vdW-DF2 gives a two-dimensional crystal of rhombohedral SiP (R-3m, No. 166) (1-layer) a cleaving energy of 0.35 J m-2.